Calculated properties

Calculations on platinum diffusion via vacancies in molybdenum disilicide (MoSi2) [I4/mmm] (occupying the Si lattice site, associated with a missing Si atom) with r²SCAN (remark: not checked against measurements; may not be converged with the cell's size) yield a binding energy of the solute–vacancy pair (positive values mean binding) of 0.42 eV. Calculations on cobalt diffusion via vacancies in zirconium mononitride (ZrN) [Fm-3m] (occupying the Zr lattice site, associated with a missing Zr atom) with RPBE on r²SCAN geometries (remark: not checked against measurements) yield a binding energy of the solute–vacancy pair (positive values mean binding) of 0.10 eV.